Simulation summary

* NaAgGaBO$_4$ in #82: HSE energy of mixing from Ag2GaBO4 and Na2GaBO4 in the I-4 structure -3.722 meV/atom